Simulation summary

We ran WC on Hg1 O8 S2 Sr1 [R-3, No. 148] (remark: doubtful) and found that its directionally averaged hole effective mass (harmonic mean) is 2.495 mₑ.
When Ge2 Ni2 Pt1 Ru1 [P4mm, No. 99] is calculated with vdW-DF2, the net magnetic moment μ is 0.00 μB per atom.
We ran HSE06 hybrid DFT on Au2CuSn4 [R-3m] and found that its volume per atom is 22.8 Å³ per atom.
We ran r2SCAN meta-GGA on Al4 As5 In2 Sb1 [P3m1, No. 156] and found that its stiffness matrix element C33 is 139.9 GPa, its stiffness matrix element C44 is 29.22 GPa, its polycrystalline Poisson's ratio ν (Hill average) is 0.268, its HV (empirical estimate) is 5.395 GPa, its polycrystalline P-wave velocity is 5.014 km/s and its speed of sound (shear waves, polycrystal) is 2.823 km/s.